Calculated properties

Ge2LaNi2Zr (P-3m1), (11-20) surface, 6.3 Å film by r²SCAN -> average nearest-neighbor distance 2.549 Å, z_max − z_min of the slab's atomic positions 4.388 Å, shortest nearest-neighbor distance 2.405 Å
Ga3N2P (P31m), (10-10) surface, 5.1 Å film by r²SCAN -> average nearest-neighbor distance 1.979 Å, z_max − z_min of the slab's atomic positions 4.226 Å, shortest nearest-neighbor distance 1.862 Å
B2GdRu2 (Fddd), (0 0 1) surface, 4.9 Å film by GGA-PBEsol -> average nearest-neighbor distance 2.106 Å, z_max − z_min of the slab's atomic positions 4.080 Å, shortest nearest-neighbor distance 1.952 Å
CaCl2 (P42/mnm), (101) surface, 6.9 Å film by HSE -> average nearest-neighbor distance 2.660 Å, z_max − z_min of the slab's atomic positions 5.564 Å, shortest nearest-neighbor distance 2.637 Å
Ti4TaRu3Al2 (P4mm), (110) surface, 8.5 Å film by r²SCAN -> average nearest-neighbor distance 2.596 Å, z_max − z_min of the slab's atomic positions 6.745 Å, shortest nearest-neighbor distance 2.468 Å
Ba2SrWO6 (C2/m), (010) surface, 6.0 Å film by HSE -> average nearest-neighbor distance 2.094 Å, z_max − z_min of the slab's atomic positions 4.920 Å, shortest nearest-neighbor distance 1.799 Å
CrFe2Rh3 (Cmmm), (0 1 0) surface, 11.2 Å film by GGA-PBEsol (remark: doubtful) -> average nearest-neighbor distance 2.523 Å, z_max − z_min of the slab's atomic positions 9.441 Å, shortest nearest-neighbor distance 2.506 Å
orthorhombic AISe, (0 1 0) surface, 4.3 Å film by HSE -> average nearest-neighbor distance 2.514 Å, z_max − z_min of the slab's atomic positions 3.088 Å, shortest nearest-neighbor distance 2.489 Å